sX-LDA run on orthorhombic ordered Ga0.5In0.5As (110) surface in Pmc21, 7.2 Å film finished: CBM depth below vacuum = 4.09 eV